Crystal  Theory  Remark  Valence offset (film less substrate) [eV]  Conduction offset (film less substrate) [eV]
film of tetragonal MgF2(101) on hexagonal BaNiO3(10-10)  r2SCAN+rVV10 with HSE06 band edges  -  -3.28  3.16
film of distorted antiperovskite Ca3AsN(100) on B2 TlCl(110)  r2SCAN+rVV10 with HSE06 band edges  -  2.54  1.90
film of rhombohedral MgAl2Se4(0001) on rhombohedral GeSb2Te4(0001)  r2SCAN+rVV10 with HSE06 band edges  -  -0.637  1.09
film of cubic ScNiBi(110) on cubic Si(110)  r2SCAN+rVV10 with HSE06 band edges  -  0.594  -0.318
film of cubic RbCl(100) on cubic Si(100), fit 4  r2SCAN+rVV10 with HSE06 band edges  -  -4.07  1.10
film of tetragonal Cu2ZnSiTe4(001) on cubic AlP(100)  r2SCAN+rVV10 with HSE06 band edges  -  0.947  -0.440
film of rhombohedral MgCO3(10-14) on tetragonal BaHI(001)  r2SCAN+rVV10 with HSE06 band edges  -  -2.50  1.16
I-4 ZnIn2Te4(100) on P42/mnm MgF2(110)  r2SCAN+rVV10 with HSE06 band edges  -  5.49  -2.70
film of rhombohedral NaRhO2(0001) on rhombohedral RhF3(01-12)  r2SCAN+rVV10 with HSE06 band edges  -  0.680  0.725
film of monoclinic AlWO4(20-1) on tetragonal CuInS2(101)  r2SCAN+rVV10 with HSE06 band edges  -  -1.16  -0.0139
film of trigonal SiO2(10-10) on cubic ZrO2(110)  r2SCAN+rVV10 with HSE06 band edges  -  -0.0848  2.78
film of monoclinic ScTaO4(010) on orthorhombic MgSiN2(010)  r2SCAN+rVV10 with HSE06 band edges  -  -1.05  -0.850
R-3m BaSiF6(11-20) on Pnma Ca2GeO4(101)  r2SCAN+rVV10 with HSE06 band edges  -  -3.45  1.42
film of half-Heusler TmNiSb(110) on rhombohedral Sr2NI(10-14)  r2SCAN+rVV10 with HSE06 band edges  4f levels left out  1.43  -0.988
I41/amd Mg2NF(001) on Fd-3m Ge(100)  r2SCAN+rVV10 with HSE06 band edges  -  -2.65  0.347
film of cubic SrTe(100) on tetragonal CuInS2(110)  r2SCAN+rVV10 with HSE06 band edges  -  -0.173  0.836
film of cubic Ba2MgWO6(110) on cubic GaAs(110)  r2SCAN+rVV10 with HSE06 band edges  -  -3.21  -0.225
film of eulytine-type Bi4Ge3O12(100) on tetragonal XeIF7(110), fit 2  r2SCAN+rVV10 with HSE06 band edges  -  2.46  2.35
film of TiO2(101) (I41/amd) on B3 AlSb(110)  r2SCAN+rVV10 with HSE06 band edges  -  -2.89  -0.855
film of TiO2(101) (I41/amd) on monoclinic PbTi3O7(100)  r2SCAN+rVV10 with HSE06 band edges  -  -1.67  -1.36
film of t-HfO2(100) on orthorhombic YF3(010)  r2SCAN+rVV10 with HSE06 band edges  -  2.42  -1.59
film of 3R-CuCrO2(1-102) on cubic CaS(100)  r2SCAN+rVV10 with HSE06 band edges  -  0.0731  -0.0622
film of cubic CsPbBr3(100) on cubic BaZrO3(100)  r2SCAN+rVV10 with HSE06 band edges  -  2.74  -0.914
P3121 GaPO4(0001) on Fd-3m Si(111)  r2SCAN+rVV10 with HSE06 band edges  -  -4.32  1.28